Computed values

According to SOGGA, Mg2InBi (space group Pmmn) has a volume of 24 Å³ per atom.

According to HSE06, triclinic ordered K₀.₅Rb₁.₅Al₂As₂O (space group P1) has a volume of 24 Å³ per atom.

According to PBEsol, hexagonal CaY₃ (space group P6₃/mmc) has a volume of 33 Å³ per atom.

According to PET-OMAD-S (machine-learned potential), tetragonal ordered HfIn₀.₅Al₀.₅ (space group P4/mmm) has a volume of 20 Å³ per atom.

At the PET-OMat-S+D3(BJ) (machine-learned potential) level, rhombohedral BaSrPBr (space group R3m) shows a volume of 34 Å³ per atom.

At the r2SCAN level, orthorhombic Co₂RuNiCu₃ (space group Fmm2) shows a volume of 12 Å³ per atom.

According to r²SCAN+D3(BJ), orthorhombic Ag₆Cu₃Al₅Sn (space group Fmm2) has a volume of 16 Å³ per atom.

At the PBEsol level, tetragonal Zr₂BiO₂ (space group I4/mmm) shows a volume of 16 Å³ per atom.

At the PBEsol level, cubic ZrAg₂Sn (space group Fm3̄m) shows a volume of 19 Å³ per atom.

According to HSE06, Sr4O2TeSe (space group Amm2) has a volume of 27 Å³ per atom.

According to r²SCAN+rVV10, rhombohedral SnGeO₃ (space group R3̄) has a volume of 15 Å³ per atom.

At the MACE-MPA-0 (machine-learned potential) level, tetragonal ScTa₂Ga₄ (space group I4/mmm) shows a volume of 17 Å³ per atom.

According to PET-OMAD-S (machine-learned potential), hexagonal Y₃RhIn₃Ge₂ (space group P6̄2m) has a volume of 21 Å³ per atom.

At the MACE-MPA-0 (machine-learned potential) level, monoclinic InAl₃GaBP₆ (space group Cm) shows a volume of 20 Å³ per atom.

According to PBEsol, orthorhombic NbMoIr₃Co₃ (space group Amm2) has a volume of 13 Å³ per atom.

According to r2SCAN, orthorhombic Cd₂HgS₃ (space group Cmc2₁) has a volume of 26 Å³ per atom.

According to r2SCAN, BaFeNiP2O8 (space group R3) has a volume of 12 Å³ per atom.

At the HSE06 level, cubic Ba₂ZrMnO₆ (space group Fm3̄m) (remark: not the ground state) shows a volume of 13 Å³ per atom.

According to MACE-MPA-0 (machine-learned potential), cubic Sn₇C (space group P4̄3m) has a volume of 29 Å³ per atom.

According to r2SCAN, orthorhombic BaCa₅As₆ (space group Amm2) has a volume of 28 Å³ per atom.

According to PBEsol, TiVO4 (space group C2/m) has a volume of 12 Å³ per atom.

According to r2SCAN, tetragonal ordered Sn₀.₈₇₅Si₀.₁₂₅ (space group P4̄m2) has a volume of 33 Å³ per atom.

According to SevenNet-0+D3(BJ) (machine-learned potential), tetragonal LaSb₂O₄Cl (space group P4/mmm) has a volume of 16 Å³ per atom.

According to r2SCAN, orthorhombic Sr₂GeS₄ (space group Fddd) has a volume of 28 Å³ per atom.